At the rev-vdW-DF2 level, PrNi5 in P6/mmm (remark: 4f moments left out) shows a local spin moment on Ni of 0.35 μB.